Calculated properties

LaYCu₂O₄ in #164 by HSE06 hybrid DFT -> unit cell dimension a 3.680 Å, lattice constant c 11.41 Å, theoretical density 5.197 g cm⁻³, average nearest-neighbour interatomic distance 1.955 Å
InGa₃N₃Sb in #8, (001) plane strained biaxially by -1.2% by r2SCAN meta-GGA -> unit cell dimension a 14.91 Å, lattice parameter b 3.369 Å, lattice constant c 6.349 Å, theoretical density 5.480 g cm⁻³, average nearest-neighbour interatomic distance 2.018 Å, d_min(In–first shell) 2.158 Å